First-principles data

Crystal; Symmetry; Case; Theory; Energy above hull (E_hull) of the Li-free host framework [meV/atom]
Li3Co2P3O11; P1; element: Li; r2SCAN+U; 117